Calculated properties

Q: What does SOGGA give for ordered Mg0.5Cd0.5S (Cm)?
A: The average volume per atom is 23.4 Å^3/atom.

Q: What does HSE06 hybrid DFT give for GdInPt2 (P63/mmc)?
A: The total magnetic moment per atom is 1.82 μ_B/atom.

Task: estimate the HSE06 hybrid DFT result for a neutral As_i center in Al2As6In5P (Imm2) (28-atom supercell).
Answer: computed E_LUMO − E_HOMO 0.000 eV

Task: estimate the r2SCAN meta-GGA result for a sheet of HfSn2Se6 (R-3) (1 layer).
Answer: ionization potential (IP) 6.42 eV

Q: What does r2SCAN meta-GGA give for the (100) surface of Hg3ZnSe4 (I-42m) (12.0 Å film)?
A: The E_surf is 0.42 J/m2.

Task: estimate the r2SCAN meta-GGA result for the (010) surface plane of CsBr3 (caesium tribromide) (Pnma) (d_slab = 16.4 Å).
Answer: ionization potential (IP) 6.26 eV

Q: What does r2SCAN meta-GGA give for LaPdPt2Si2 (P-3m1)?
A: The computed band gap E_g is 0.00 eV.

Q: What does GGA-PBEsol give for CrB-type strontium monogermanide(001) surface (d_slab = 18.6 Å)?
A: The electronic density of states near the Fermi level (within about 0.2 eV) is 0.260 states/eV per atom.

Q: What does DFT-LDA give for Ge substituting for Si (next to 6 Ti and 3 Zr) in ZrTiSi (P31m) (1 in 9)?
A: The electronic density of states near the Fermi level (within about 0.4 eV) is 0.821 states/eV per atom.

Task: estimate the r2SCAN+D3(BJ) result for a neutral V_Pt center (next to 4 Se and 2 Te) in Pt5S2Se6Te2 (Cm) (30-site supercell, all Δμ = 0 relative to the elemental phases).
Answer: energy of formation 2.94 eV

Q: What does r2SCAN meta-GGA give for a neutral V_Rh center in GeRh2SiSr2 (P4mm) (24-atom supercell)?
A: The mean outward relaxation of the nearest neighbours around the defect is -0.213 Å and the largest host-atom relaxation distance is 0.296 Å.

Task: estimate the HSE06 hybrid DFT result for CaScSe2(110) surface (P4/mmm) (d_slab = 5.6 Å).
Answer: computed band gap E_g 0.00 eV